First-principles data

hexagonal trinickel nitride, P incorporated on the N sublattice (PN), dopant: P, 25%
functional: DFT (r2SCAN)
N(E) within ~0.4 eV of E$_F$: 0.625 states/eV per atom

YCu3Ga2 (space group P6/mmm), Sn substituting for Ga, 1 in 12
functional: hybrid DFT (HSE06)
N(E) within ~0.4 eV of E$_F$: 0.374 states/eV per atom

NbMn$_2$S$_6$, As incorporated on the S sublattice (AsS) (next to 1 Mn and 2 Nb) in a sheet, 1 in every 18 substituted
functional: r2SCAN+rVV10
N(E) within ~0.4 eV of E$_F$: 0.349 states/eV per atom
degree of spin polarisation around E$_F$: -31.00 %
maximum local spin moment: 2.963 Bohr magnetons

tetragonal VMn$_2$Zn (space group P4/mmm, no. 123)
functional: WC
remark: doubtful
N(E) within ~0.4 eV of E$_F$: 0.629 states/eV per atom
degree of spin polarisation around E$_F$: -21.19 %
maximum local spin moment: 2.632 Bohr magnetons

YFe2GeP (space group I4mm), neutral Fe-on-P antisite, 25-atom cell
functional: DFT (r2SCAN)
remark: doubtful: the cells may be in different spin or electronic states, so their differences needn't come from the stated change
N(E) within ~0.4 eV of E$_F$: 0.599 states/eV per atom

hexagonal Sc$_5$Si$_3$ (space group P6$_3$/mcm, no. 193), Bi incorporated on the Sc sublattice (BiSc) (8-fold site), dopant: Bi, 3.33%
functional: TM
N(E) within ~0.4 eV of E$_F$: 0.668 states/eV per atom

L12-ordered Au$_3$Cu, As incorporated on the Au sublattice (AsAu), 1 in every 24 substituted
functional: DFT (r2SCAN)
remark: doubtful
N(E) within ~0.4 eV of E$_F$: 0.315 states/eV per atom

cubic K$_2$NbSnO$_6$ (space group Fm$\bar{3}$m, no. 225), Ga incorporated on the Sn sublattice (GaSn), 1 in every 4 substituted
functional: DFT (r2SCAN)
N(E) within ~0.4 eV of E$_F$: 0.576 states/eV per atom

cubic TiCo$_4$Pt (space group F$\bar{4}$3m, no. 216), Rh incorporated on the Co sublattice (RhCo), 1 in every 16 substituted
functional: DFT (PBEsol)
N(E) within ~0.4 eV of E$_F$: 1.296 states/eV per atom
degree of spin polarisation around E$_F$: -57.61 %
net magnetic moment of the simulation cell (spin only): 21.35 Bohr magnetons
maximum local spin moment: 1.521 Bohr magnetons

rhombohedral Ti$_5$Mo$_2$C$_7$ (space group R$\bar{3}$m, no. 166), vanadium incorporated on the Ti sublattice (site 1 of 3), dopant: V, 20%
functional: DFT (r2SCAN)
N(E) within ~0.4 eV of E$_F$: 0.313 states/eV per atom

orthorhombic Ca$_3$Pt$_2$Rh$_2$Ge$_4$ (space group Immm, no. 71), neutral Pt monovacancy (VPt), 33 atoms per supercell
functional: WC
N(E) within ~0.4 eV of E$_F$: 0.415 states/eV per atom

tetragonal aluminium (space group I4/mmm, no. 139), Ir on a lattice site (IrAl), dopant: Ir, 6.25%
functional: hybrid DFT (HSE06)
N(E) within ~0.4 eV of E$_F$: 0.343 states/eV per atom